MgZrZn<sub>2</sub> (space group Fm-3m) | HSE06 hybrid DFT | mean atomic volume: 17.7 A^3/atom
ordered MgSe<sub>0.75</sub>Te<sub>0.25</sub> (space group Cm), +0.5% [010] uniaxial strain | DFT (PBEsol) | mean atomic volume: 27.9 A^3/atom
Cd2Hg2ZnSe5 (space group Cm), +0.75% biaxial strain in the (001) plane | LC-ωPBE | mean atomic volume: 26.6 A^3/atom
RaAl<sub>2</sub>Br<sub>6</sub> (space group R3) | r2SCAN+D3(BJ) | mean atomic volume: 36.9 A^3/atom
B<sub>4</sub>PAs<sub>2</sub>Sb (space group Pmm2), (100)-plane biaxial strain: +1% | PET-OMat-S (machine-learned potential) | mean atomic volume: 14.7 A^3/atom
D019 Mg<sub>3</sub>Y (space group P6<sub>3</sub>/mmc) | PET-MAD-S 1.6 (machine-learned potential) | mean atomic volume: 25.2 A^3/atom
CsCaP (space group P4/nmm), +0.5% biaxial strain in the (001) plane | BEEF-vdW | mean atomic volume: 36.1 A^3/atom
MgZr<sub>2</sub>Rh (space group P4mm), at 1.5 GPa | HISS | mean atomic volume: 19.3 A^3/atom
Cs3RbTe4 (space group Pm) | r2SCAN meta-GGA | mean atomic volume: 44.7 A^3/atom
TaAg (space group P4/mmm) | r2SCAN+rVV10 | mean atomic volume: 17.1 A^3/atom
ordered Mg<sub>0.75</sub>Zn<sub>0.25</sub>O (space group Cmmm), (001)-plane biaxial strain: -2% | PET-MAD-S 1.6 (machine-learned potential) | mean atomic volume: 9.1 A^3/atom
Ti<sub>3</sub>SeO<sub>5</sub> (space group P31m) | GFN1-xTB (tight binding) (remark: doubtful: it relaxed to a cell whose proportions differ from the given one's by over 8%) | mean atomic volume: 12.4 A^3/atom
RuPtCuAl (space group F-43m) | DFT (PBEsol) | mean atomic volume: 13.2 A^3/atom
Ce<sub>2</sub>NBi (space group P4/nmm) | MACE-MPA-0 (machine-learned potential) | mean atomic volume: 25.1 A^3/atom
TiV<sub>2</sub>C (space group Cmcm) | HSE06 hybrid DFT | mean atomic volume: 11.3 A^3/atom
LaInAl (space group P63/mmc) | optPBE-vdW | mean atomic volume: 26.6 A^3/atom